Simulation summary

Formula; System; Functional; Remark; Result
hydroxylated α-Al₂O₃(0001) with 15.3 bridging OH per nm²; recoil ejection of Al from the surface, kick along the outward normal to the Al atom, which has 6 Al-O bonds to the surface and lies 1.76 Å below the highest atom, 1.37 nm² cell at 0 K, one trajectory after a recoil of 8.111 eV, the departing fragment being the kicked atoms with any ligands that hung on them, less any that have broken away; r2SCAN molecular dynamics; may be off, as the trajectory didn't conserve energy well; "sphere-projected magnetic moment of the leaving fragment at 144.17 fs 0.00 Bohr magnetons; sphere-projected magnetic moment of the leaving fragment at 160.67 fs 0.00 Bohr magnetons; sphere-projected magnetic moment of the leaving fragment at 230.69 fs 0.00 Bohr magnetons; sphere-projected magnetic moment of the leaving fragment at 259.24 fs 0.00 Bohr magnetons"
rearranged form of fluorinated monoclinic HfO2(-111), with F, then modified (O replaced by 2 F: 1.5 per nm²); recoil ejection of HfF5 from the surface, kick along the outward normal to the group HfF5 as a whole with ligands that it shared with its neighbours, which has 2 Hf-O, 1 Hf-F and 5 F-Hf bonds to the surface and whose Hf lies 3.77 Å below the highest atom, 1.31 nm² cell at 0 K, one trajectory after a recoil of 13.84 eV, the departing fragment being the kicked atoms with any ligands that hung on them, less any that have broken away; r2SCAN molecular dynamics; may be off, as the trajectory didn't conserve energy well; "sphere-projected magnetic moment of the leaving fragment at 166.11 fs 0.00 Bohr magnetons; sphere-projected magnetic moment of the leaving fragment at 195.79 fs 0.00 Bohr magnetons; sphere-projected magnetic moment of the leaving fragment at 231.21 fs 0.00 Bohr magnetons; sphere-projected magnetic moment of the leaving fragment at 278.42 fs 0.00 Bohr magnetons; sphere-projected magnetic moment of the leaving fragment at 327.51 fs 0.00 Bohr magnetons"